cubic double perovskite Ba2CaMoO6 by r2SCAN => electronic contribution to the dielectric constant from r2SCAN 4.45